Computed values

## La$_2$CNIBr, 2D form
DFT (PBEsol) results
remark: doubtful
WF: 4.72 eV

## TiSe$_2$, 2D form, +0.5% biaxial strain in its plane
DFT (PBEsol) results
WF: 5.37 eV

## GeSb$_2$Se$_4$, 2D form, +2.4% biaxial strain in its plane
optB86b-vdW results
remark: doubtful
WF: 5.19 eV

## VHfS$_4$, 2D form, +0.8% uniaxial strain in its plane, at right angles to a shortest lattice vector
DFT (PBE) results
WF: 5.94 eV

## Ti4SSe7, sheet
HSE06 hybrid DFT results
remark: doubtful: this k-mesh is coarse for a metal
WF: 5.30 eV

## VSnTe4, sheet
DFT (PBE) results
WF: 4.87 eV

## Ge$_2$WCrTe$_6$, 2D form, +1.2% biaxial strain in its plane
DFT (PBEsol) results
remark: doubtful
WF: 4.75 eV

## Ti4S4Te3Se, sheet, +4.8% biaxial strain in its plane
DFT-LDA results
WF: 5.10 eV

## TaWTe3S, sheet
rev-vdW-DF2 results
WF: 4.99 eV

## HfNbS4, sheet
DFT-LDA results
WF: 5.66 eV

## Ti4SeS7, sheet
DFT-LDA results
WF: 5.79 eV

## WReS4, sheet
DFT-LDA results
WF: 4.58 eV

## NbSe$_2$, 2D form, +2% uniaxial strain along a shortest lattice vector
rev-vdW-DF2 results
WF: 5.13 eV

## Nb$_2$CS$_2$, 2D form, +1% uniaxial strain along a shortest lattice vector
DFT (PBEsol) results
WF: 5.58 eV

## Al$_2$ZnTe$_4$, 2D form
WC results
remark: doubtful
WF: 3.20 eV

## In$_2$Zn$_2$S$_5$, 2D form, +3% biaxial strain in its plane
SCAN results
remark: doubtful
WF: 4.06 eV

## CrVCl$_6$, 2D form
HSE06 hybrid DFT results
remark: doubtful: the run may have ended in a false, metastable or unconverged electronic or spin state
WF: 6.54 eV

## NiO, sheet
DFT (PBEsol) results
WF: 4.96 eV

## SnTeSe, 2D form
DFT (PBE) results
WF: 5.11 eV

## ordered Hf$_{0.75}$Zr$_{0.25}$SeTe, 2D form, -1.5% biaxial strain in its plane
DFT (PBE) results
remark: doubtful
WF: 4.80 eV

## AgGaSeTe, sheet
DFT (PBEsol) results
remark: doubtful
WF: 5.50 eV

## MgFeClBr3, sheet
DFT (PBEsol) results
WF: 5.19 eV

## TiSnS2Se2, sheet
r2SCAN meta-GGA results
remark: doubtful
WF: 6.23 eV

## ordered Hf$_{0.5}$Zr$_{0.5}$SbI$_{0.5}$Cl$_{0.5}$, 2D form
rev-vdW-DF2 results
WF: 4.75 eV

## GaAuSSe, 2D form
r2SCAN meta-GGA results
remark: doubtful
WF: 4.77 eV

## TaTe$_2$, 2D form, +1.5% biaxial strain in its plane
r2SCAN meta-GGA results
WF: 5.08 eV

## MoTaS$_4$, 2D form, +3% biaxial strain in its plane
DFT (PBE) results
WF: 6.05 eV

## Fe$_2$AsI, 2D form, +1% uniaxial strain in its plane, at right angles to a shortest lattice vector, other dimensions held
rVV10 results
remark: doubtful
WF: 5.26 eV

## Re2S3Se, atomically thin sheet, on the lattice of W2S3Se
DFT-LDA results
remark: doubtful
WF: 4.63 eV

## VSn2S6, sheet, -1% biaxial strain in its plane
DFT (PBEsol) results
remark: doubtful
WF: 5.85 eV

## VHf$_2$Se$_6$, 2D form
PW91 results
WF: 5.57 eV

## WSeTe, 2D form
r2SCAN meta-GGA results
WF: 4.74 eV